{"compound": "Pd2Pt2CoNi", "space_group": "P4mm", "system": "superlattice, 1/1 stacking", "method": "PET-OMat-S (machine-learned potential)", "elastic-constant Debye temperature TD [K]": 318.3}
{"compound": "W2IrPt5", "space_group": "Amm2", "method": "PET-OMat-S (machine-learned potential)", "elastic-constant Debye temperature TD [K]": 293.8}
{"compound": "ordered ZrCuSi0.5Ge0.5P", "space_group": "P-4m2", "system": "superlattice, 1/1 stacking", "method": "PET-OMAD-S (machine-learned potential)", "elastic-constant Debye temperature TD [K]": 479.8}
{"compound": "ordered PdAl0.5Ga0.5", "space_group": "P4/mmm", "system": "superlattice, 1/1 stacking", "method": "LDA", "elastic-constant Debye temperature TD [K]": 292.3}
{"compound": "MoPt2-type VPt2", "space_group": "Immm", "method": "HSE06", "elastic-constant Debye temperature TD [K]": 366.4}
{"compound": "Pt4CuAl3", "space_group": "Pmmm", "method": "MACE-MPA-0 (machine-learned potential)", "elastic-constant Debye temperature TD [K]": 310.2}
{"compound": "Zr2CuAsP", "space_group": "P3m1", "system": "2 + 2 superlattice", "method": "PET-MAD-S 1.6 (machine-learned potential)", "elastic-constant Debye temperature TD [K]": 395.6}
{"compound": "Pt2Mo-type VNi2", "method": "r²SCAN", "elastic-constant Debye temperature TD [K]": 501.8}
{"compound": "Mo2IrCo", "space_group": "I4/mmm", "method": "PBEsol", "elastic-constant Debye temperature TD [K]": 470.2}
{"compound": "ordered In0.5Ga0.5As", "space_group": "P3m1", "system": "superlattice, 1/1 stacking", "method": "r²SCAN", "elastic-constant Debye temperature TD [K]": 282.7}
{"compound": "ordered CuIn0.5Al0.5STe0.5Se0.5", "space_group": "P1", "system": "superlattice, 1/1 stacking", "method": "PET-MAD-S 1.6 (machine-learned potential)", "elastic-constant Debye temperature TD [K]": 266.5}
{"compound": "NbMoAs2", "space_group": "Imm2", "system": "superlattice, 1/1 stacking", "method": "PET-MAD-S 1.6 (machine-learned potential)", "elastic-constant Debye temperature TD [K]": 437.1}